Within r²SCAN, As3 Ca2 Ni4 Zn1 (P-4m2, no. 115) is found to have a resistivity–mean free path product along the worst axis of 20.9 ×10⁻¹⁶ Ω m².